Calculated properties

crystal & case & functional & remark & static isotropic electronic polarizability α$_{iso}$ [Å3] \\
\hline
gaseous SiCl2(NH3) & name: amminedichlorosilicon & ωB97M-V without VV10//ωB97X-D3(BJ) & not checked against measurements & 11.1 \\
gaseous OsO2F & name: fluorodioxoosmium & ωB97M-V without VV10//ωB97X-D3(BJ) & not checked against measurements & 6.25 \\